DFT results

Crystal & Symmetry & System & Method & Remark & Result \\
\hline
cobalt disilicide & #225 & substrate-free layer, 0.71 nm thick, parallel to the (100) plane, 5 atomic layers, both faces Si-terminated, with 7.1 F atoms/nm² adsorbed in an ordered layer on the top face, 300 K, current along [011] & RPBE on rescaled r²SCAN geometries & not checked against measurements & ballistic conductance per width 7.23 G₀/nm; ballistic conductance per cross-sectional area 0.780 ×10¹⁵ S/m²; ratio to the bulk's ballistic conductance per area 0.997; ratio to the bulk's conductivity (at the same constant relaxation time) 0.759; ratio to the clean film's ballistic conductance (along the same crystal direction) 1.17 \\
nickel monoaluminide & #221 & substrate-free layer, 1.29 nm thick, parallel to the (100) plane, 9 atomic layers, both faces Al-terminated, with 6.1 Cl atoms/nm² adsorbed in an ordered layer on the top face, 300 K, current along [010] & RPBE on rescaled r²SCAN geometries & not checked against measurements & ballistic conductance per width (Fermi level shifted by -0.2 eV) 14.4 G₀/nm; ballistic conductance per width (Fermi level shifted by -0.1 eV) 14.2 G₀/nm; ballistic conductance per width (Fermi level shifted by +0.1 eV) 15.0 G₀/nm; ballistic conductance per width (Fermi level shifted by +0.2 eV) 14.1 G₀/nm \\
TaAs & I41md & free-standing 1.8 nm thick (112) film, 16 atomic layers, unlike faces with the top one Ta-terminated, 300 K, current along [11-1] & RPBE on rescaled r²SCAN geometries & not checked against measurements; functionals differ widely on its moments & ballistic conductance per width (Fermi level shifted by -0.2 eV) 2.67 G₀/nm; ballistic conductance per width (Fermi level shifted by -0.1 eV) 3.19 G₀/nm; ballistic conductance per width (Fermi level shifted by +0.1 eV) 3.55 G₀/nm; ballistic conductance per width (Fermi level shifted by +0.2 eV) 3.09 G₀/nm \\
TaP & I41md & free-standing 0.5 nm thick (100) film, 3 atomic layers, 300 K, current along [001] & DFT (r2SCAN) & not checked against measurements; magnetic here, unlike the bulk, perhaps spuriously & ballistic conductance per width 1.37 G₀/nm; ballistic conductance per cross-sectional area 0.212 ×10¹⁵ S/m²; ratio to the bulk's ballistic conductance per area 9.03; ratio to the bulk's conductivity (at the same constant relaxation time) 4.76; share of the ballistic conductance in the majority spin channel 67 % \\